At the HSE06 hybrid DFT level, Ta2Ti3NbW8Cr2 (Pm) (remark: doubtful: it includes the strain energy of another functional's geometry) shows a ΔE_mix vs. R-3m TaNb2W4Cr and R-3m TaTi2W4Cr of -2.327 meV per atom. At the HSE06 hybrid DFT level, Ta2TiNb3W8Cr2 (Pm) (remark: doubtful: it includes the strain energy of another functional's geometry) shows a ΔE_mix vs. R-3m TaNb2W4Cr and R-3m TaTi2W4Cr of -0.332 meV per atom.